First-principles data

When Ge3In4Sr [P4/mmm] is calculated with r2SCAN, the ΔEf is -0.12 eV atom⁻¹.
We ran PET-OMat-S (machine-learned potential) on Se4Sn5Te [I4/mmm] and found that its ΔEf is -0.40 eV atom⁻¹.
When Mo5Ti3 [Pbam] is calculated with OFR2 (remark: doubtful: it includes the strain energy of another functional's geometry), the ΔEf is -0.03 eV atom⁻¹.
We ran HSE06 on Se3TeW2 [P-6m2] (remark: doubtful: it includes the strain energy of another functional's geometry) and found that its ΔEf is -0.47 eV atom⁻¹.
We ran r2SCAN+D3(BJ) on La2OIBr [C2/m] and found that its ΔEf is -2.50 eV atom⁻¹.
When Al2NaO6Ta [R-3] is calculated with SCAN (remark: doubtful: it includes the strain energy of another functional's geometry), the ΔEf is -3.00 eV atom⁻¹.
When IrK4S4 [C2/m] is calculated with vdW-DF-cx (remark: not the ground state; doubtful: it includes the strain energy of another functional's geometry), the ΔEf is -0.93 eV atom⁻¹.
When CoCu2Ni2 [P-3m1] is calculated with PBEsol, the ΔEf is 0.02 eV atom⁻¹.
When Co2HfIn2Ir2Zr [P-4m2] is calculated with SevenNet-0 (machine-learned potential), the ΔEf is -0.49 eV atom⁻¹.
When As6B7N [I-4m2] is calculated with r2SCAN+D3(BJ) (remark: doubtful: it includes the strain energy of another functional's geometry), the ΔEf is -0.01 eV atom⁻¹.
When CHfN2Zr3 [Imm2] is calculated with r2SCAN, the ΔEf is -1.47 eV atom⁻¹.
When TiRuNiSi3 [Pm] is calculated with r2SCAN, the ΔEf is -0.51 eV atom⁻¹.
We ran PET-OMAD-S (machine-learned potential) on NbRh2Al5 [Cm] and found that its ΔEf is -0.51 eV atom⁻¹.
When CoGdPbSi2 [Aem2] is calculated with HSE06 (remark: doubtful: it includes the strain energy of another functional's geometry), the ΔEf is -0.24 eV atom⁻¹.
When F4MnZn [C2/c] is calculated with r2SCAN, the ΔEf is -2.69 eV atom⁻¹.
We ran HSE06 on Al2GaInP4 [P222] (remark: doubtful: it includes the strain energy of another functional's geometry) and found that its ΔEf is 0.02 eV atom⁻¹.